Computed values

GGA-PBEsol gives MnNi2Cu(100) surface (I4/mmm) (thickness t = 7.2 Å) a surface energy of 2.40 J/m².